Calculated properties

crystal, space group, theory, result
TiHf2SSe5, Cm, r2SCAN+D3(BJ)-ATM, E_f -1.5 eV/atom
CrWTa4, P4/mmm, BLYP, DOS within ~0.2 eV of EF 1.073 states/eV per atom